Calculated properties

* Ir4Ni5 (I4/mmm): PET-OMat-S (machine-learned potential) Voigt–Reuss–Hill shear modulus 112.6 GPa, polycrystalline Young's modulus (Hill) 294.4 GPa, stiffness matrix element C11 431.8 GPa, stiffness matrix element C12 147.4 GPa, stiffness matrix element C13 200.2 GPa, stiffness matrix element C33 336.8 GPa
* MgY2CoO6 (R-3): r2SCAN meta-GGA net magnetization 0.1 μ_B/atom
* CaLa4N4 (I4/m), (001) surface, 10.5 Å thick: SG4 (remark: doubtful: it includes the strain energy of another functional's geometry) surface energy 0.5 J m⁻²
* Na2GeSe3 (P21/c): vdW-DF3-opt2 (remark: doubtful: it includes the strain energy of another functional's geometry) E_form -0.8 eV atom⁻¹
* ordered Mg1.5Zn0.5Au (P4/mmm), (110) surface, 11.7 Å thick: MVS work function φ 4.1 eV
* Ni2InSn3 (Pn-3m): r2SCAN meta-GGA E_form -0.2 eV atom⁻¹
* Li2TeI6 (R-3): PET-MAD-S 1.6+D3(BJ) (machine-learned potential) E_form -1.0 eV atom⁻¹
* YAu2In, thin (110)-oriented layer, ~7 Å thick: HISS work function φ 3.9 eV